First-principles data

Q: What does vdW-DF2 give for AlInGa2S4Se2 [P1, No. 1]?
A: The energy of mixing from InGaS2Se and AlGaS2Se in the Cm structure is -0.723 meV/atom.